First-principles data

Q: What does DFT-r2SCAN give for magnesium nitride (R-3c, #167)?
A: The net magnetic moment is 0.0 μB/atom.

Task: estimate the DFT-r2SCAN result for AgGeSbSe3 (P21/c).
Answer: shear modulus 10 GPa and Young's modulus 25 GPa

Task: estimate the DFT-r2SCAN result for AlGa2Lu (Cmcm, #63).
Answer: phonon-limited resistivity at 300 K 18 μΩ cm

Q: What does DFT-r2SCAN give for Ba3O12SrZr4 (P4_2/nmc, #137)?
A: The net magnetic moment is 0.0 μB/atom.

Q: What does r²SCAN+U give for SrCu2O4 (Ibam)?
A: The density is 4.81 g/cm³ and the energy above competing phases is 9 meV/atom.

Task: estimate the r²SCAN+rVV10 result for Cs2Mo3Se6W3 (P-6, #174).
Answer: density 7.36 g/cm³, energy above competing phases 2 meV/atom and cohesive energy 5.11 eV/atom

Q: What does DFT-HSE06 give for Ga2InP4Tl (I-4, #82)?
A: The net magnetic moment is 0.0 μB/atom.

Task: estimate the r²SCAN+rVV10 result for a (100) slab of As2Ga3GeSb (Imm2, #44).
Answer: surface energy 0.8 J/m2